Simulation summary

## As4GeTe7 (P-3m1)
derived from G0W0@r²SCAN results
calculated abs(E_g(G0W0) − 0.95 eV): 0.65 eV